We ran HSE06 defect energies with mass action on MoS2 with 30% WS2, doped with 10^20.7 cm⁻³ Nb, grown at 1100 °C with anion share 0.75 and 10^−4 bar of hydrogen, annealed at 675 °C (remark: hydrogen from H2 or its compound with the anion, whichever gives it the lower chemical potential; in holes, at the solubility limit) and found that its log10 of the maximum achievable doping in cm⁻³ is 20.62. When BP, doped with 10^18.95 cm⁻³ Be, grown at 1100 °C with anion share 0.35 is calculated with our DFT code (r2SCAN) (remark: in holes, at the solubility limit), the log10 of the maximum achievable doping in cm⁻³ is 19.35. When SnS doped to 10^20.3 cm⁻³ with silver and grown at 700 °C with the anion chemical potential a fraction 1 of the way from the anion-poor to the anion-rich limit is calculated with HSE (33% exact exchange) defect energies in mass action (remark: in holes, at the solubility limit), the log10 of the maximum achievable doping in cm⁻³ is 20.26. When aluminum-doped 4H-SiC with a doping concentration of 10^19.4 cm⁻³, grown at 2200 °C, an anion share of 0.9 and a hydrogen pressure of 10^−1 bar is calculated with HSE06 defect energies in mass action (remark: hydrogen from H2 or its compound with the anion, whichever gives it the lower chemical potential; in holes, at the solubility limit), the log10 of the maximum achievable doping in cm⁻³ is 19.35. When 350 °C-annealed GaSb with an AlSb content of 40% and zinc doping of 10^18.9 cm⁻³ (growth conditions: 440 °C, anion share 0.5, 10^−3 bar hydrogen) is calculated with VASP (PBEsol) (remark: in holes, at the solubility limit), the log10 of the maximum achievable doping in cm⁻³ is 20.36. We ran HSE (33% exact exchange) defect energies in mass action on Na-doped (10^18.9 cm⁻³) SnS alloyed with 50% SnSe and grown at 450 °C with an anion share of 1 (remark: in holes, at the solubility limit) and found that its log10 of the maximum achievable doping in cm⁻³ is 19.54. When WS₂ doped to 10^20.7 cm⁻³ with niobium and grown at 400 °C with the anion chemical potential a fraction 0 of the way from the anion-poor to the anion-rich limit is calculated with our DFT code (r2SCAN) (remark: in holes, at the solubility limit), the log10 of the maximum achievable doping in cm⁻³ is 18.85. We ran VASP (PBEsol) on Ag-doped (10^17.3 cm⁻³) ZnTe alloyed with 32% MgTe and grown at 600 °C with an anion share of 1 (remark: in holes, at the solubility limit) and found that its log10 of the maximum achievable doping in cm⁻³ is 19.23.